Calculated properties

TeOCl2⁺ formation from gas-phase TeO2Cl2 (e⁻ + TeO2Cl2 → TeOCl2⁺ + O + 2e⁻) by B2GP-PLYP-D3(BJ)//ωB97X-D3(BJ) (remark: not checked against measurements) -> thermochemical threshold energy at 0 K 12.33 eV
gas-phase dissociative electron attachment e⁻ + PhCF3 → C7H4F3⁻ (SMILES FC(F)(F)c1[c]cccc1) + H, parent molecule: trifluoromethylbenzene by r2SCAN-D4//ωB97X-D3(BJ) (remark: not checked against measurements) -> thermochemical threshold energy at 0 K 3.11 eV
gas-phase dissociative electron attachment e⁻ + Hf(NMe2)2(OiPr) → Hf(NMe2)2⁻ + OiPr by PBE0-D3(BJ)//ωB97X-D3(BJ) (remark: not checked against measurements) -> thermochemical threshold energy at 0 K 4.92 eV
the gas-phase dissociative electron attachment e⁻ + NiH(acac) → NiH⁻ + acac, acac: acetylacetonato by r2SCAN-D4//ωB97X-D3(BJ) (remark: not checked against measurements; a ground state's spin is unsure) -> thermochemical threshold energy at 0 K 3.24 eV
the gas-phase dissociative ionization e⁻ + SnH2I2 → SnH2I⁺ + I + 2 e⁻ by ωB97M-V//ωB97X-D3(BJ) (remark: not checked against measurements) -> thermochemical threshold energy at 0 K 10.12 eV
electron-impact dissociative attachment of RuOF4 gas forming RuF4 and O⁻ by CCSD(T)//ωB97X-D3(BJ) (remark: not checked against measurements; some of this molecule's thresholds have a large triples correction) -> thermochemical threshold energy at 0 K 2.14 eV
gas-phase ion-pair formation e⁻ + HNMe2 → NMe2⁺ + H⁻ + e⁻, parent molecule: dimethylamine by r2SCAN-D4//ωB97X-D3(BJ) (remark: not checked against measurements; a ground state's spin is unsure; the ion is taken intact, though it has a lower isomer) -> thermochemical threshold energy at 0 K 11.62 eV
Cl-loss channel forming GeF2⁻ in DEA to gaseous GeF2Cl by CCSD(T)//ωB97X-D3(BJ) (remark: not checked against measurements) -> thermochemical threshold energy at 0 K 0.86 eV
gas-phase reaction e + Ti(O)H2 → TiH2 + O⁺ + 2e by r2SCAN-D4//ωB97X-D3(BJ) (remark: not checked against measurements) -> thermochemical threshold energy at 0 K 20.89 eV
gas-phase ion-pair formation e⁻ + BBr3(py) → BBr2(py)⁺ + Br⁻ + e⁻, py: pyridine by r2SCAN-D4//ωB97X-D3(BJ) (remark: not checked against measurements) -> thermochemical threshold energy at 0 K 5.73 eV
the gas-phase dissociative ionization e⁻ + CFBr3 → CFBr2 + Br⁺ + 2 e⁻ by ωB97M-V//ωB97X-D3(BJ) -> thermochemical threshold energy at 0 K 14.19 eV
the gas-phase dissociative ionization e⁻ + WH3 → WH2⁺ (rearranged) + H + 2 e⁻ by B2GP-PLYP-D3(BJ)//ωB97X-D3(BJ) (remark: not checked against measurements) -> thermochemical threshold energy at 0 K 11.12 eV